Simulation summary

CaPd₄In₂, slab cut parallel to the (100) plane, ~8 Å thick, indexed on the ordered crystal's axes, outermost In replaced by Tl; HISS; electron work function 4.09 eV